InGaZnO₄ in the amorphous state, O atom (bonded to 1 In, 1 Ga and 1 Zn; to 1 In, 1 Ga and 2 Zn without the defect; 3.62 Å from the defect) at interstitial H (charge -1; as a hydroxyl; nearest metals Zn at 2.4 Å, Ga at 2.5 Å, Ga at 2.5 Å, In at 2.7 Å and Zn at 3.2 Å) | LAK on r2SCAN geometries (remark: such values missed their lab check; a learned potential made the glass; metals trap two of the electrons, and in HSE06 such forms are almost never as stable as charge +1; includes a lasting rearrangement of the glass) | quadrupole coupling C_Q of ¹⁷O -2.88 MHz